triclinic Rb₄AlIn₂GaAs₄O₂ (space group P1)
functional: HSE
average distance between each Al atom and its closest neighbour: 1.740 Å

monoclinic Al₅NAs₃Sb (space group Cm)
functional: r²SCAN
average distance between each Al atom and its closest neighbour: 2.164 Å

monoclinic Na₂AlGaP₂H₂ (space group Cm)
functional: r²SCAN
average distance between each Al atom and its closest neighbour: 1.661 Å
average distance between each Ga atom and its closest neighbour: 1.638 Å

monoclinic Ce₂Ni₂Al₃Si₅ (space group Cm)
functional: r²SCAN
average distance between each Al atom and its closest neighbour: 2.346 Å
average distance between each Si atom and its closest neighbour: 2.487 Å

orthorhombic Al₄GaNP₄ (space group Imm2)
functional: r²SCAN
average distance between each Al atom and its closest neighbour: 2.111 Å

Ga2Sc3AlN4P2 (space group Cm)
functional: r²SCAN
average distance between each Al atom and its closest neighbour: 1.843 Å
average distance between each Sc atom and its closest neighbour: 2.097 Å